crystal  symmetry  functional  remark  result
MgFeO2  I4_1/amd, #141  r²SCAN  doubtful: the run may have ended in a false, metastable or unconverged electronic or spin state; without LO-TO splitting  highest zone-center phonon 488 cm⁻¹
Ra2SrS3  Immm, #71  r²SCAN  doubtful  hole mass (harmonic mean over directions) 0.781 m_e